monoclinic W11Mo5 (Pm); BEEF-vdW; ρ_calc 16.16 g/cc; E_hull (compound itself excluded from the hull) 6 meV per atom; total DOS at the Fermi energy 0.50 per eV per atom
monoclinic Ga5P3Te3 (Cc); HSE; calculated bandgap 0.93 eV
Nb6RuZn (Pm-3); r²SCAN; energy of hydrogen adsorption with the regularized-restored SCAN (r²SCAN) functional -0.867 eV
wurtzite ZnS (P63mc), interstitial Fe; r2SCAN, against HSE06's band edges; donor ionization energy ΔE_D from the conduction band edge 0.33 eV; deepest defect level measured from the nearest band edge 1.11 eV
orthorhombic FeSb2 (Pnnm); r2SCAN+rVV10; ρ_calc 7.98 g/cc; cohesive energy (E_coh) 3.45 eV per atom; total DOS at the Fermi energy 0.289 per eV per atom; vs expt.: density = 8.16 g/cm³ (loellingite, 298 K)
cubic TiW31 (Fm-3m); r²SCAN; ρ_calc 18.78 g/cc; E_hull (compound itself excluded from the hull) -3 meV per atom; cohesive energy (E_coh) 7.89 eV per atom; total DOS at the Fermi energy 0.33 per eV per atom
Ta8Ir (R-3), (10-10) surface; r²SCAN; γ_surf 2.66 J/m²
hexagonal DyAuGe (P6_3mc), (20-23) surface plane; r²SCAN; γ_surf 1.28 J/m²
tetragonal Ni8Si (I4/mmm); r2SCAN, from the Fermi surface; mean plasma energy ħω_p 5.37 eV
orthorhombic CuSi (Immm), (001) surface plane; r²SCAN; work function φ 3.99 eV
tetragonal Zn2GaAsN4 (I-4); derived from a search for surface states (r2SCAN); fraction of the bulk semilocal band gap retained at the surface 31 %
hexagonal NdPdAs (P6_3/mmc); r²SCAN; volume per atom 21.5 Å3/atom
orthorhombic ThNbGe2 (Pnma), (102) surface plane; r2SCAN+rVV10; γ_surf 1.65 J/m²
cubic Tl7AlSb8 (F-43m); r2SCAN+rVV10; formation energy per atom 0.10 eV per atom
orthorhombic Ba4ZnSi3 (Pmm2), (001) surface plane; r²SCAN; non-dissociative H2 adsorption energy with the r2SCAN functional -0.11 eV
beta-LuAlB4; r²SCAN; elongation of the crystal's equilibrium form 1.03; flatness of the Wulff polyhedron 1.17; largest {hkl} Wulff area fraction 54 %; area-weighted mean surface energy from the Wulff construction 2.04 J/m²; formation energy of a 5 nm nanoparticle -0.373 eV per atom; sphericity (Wulff construction) 0.92